DFT results

Q: What does BEEF-vdW give for C5CrMo2Zr2 (space group R3m) (ε_[0001] = +2%, uniaxial)?
A: The D(E) averaged from about 0.2 eV below to about 0.2 eV above EF is 0.301 states/eV per atom, the spin polarization near the Fermi level is 5.38 % and the largest local spin magnetic moment μ_spin is 2.093 μ_B.

Task: estimate the r2SCAN result for Mn2V3Pt2Ni3 (space group P4/mmm) (remark: doubtful).
Answer: lowest q = 0 optical phonon frequency ν_opt (minus sign if imaginary) 52.20 1/cm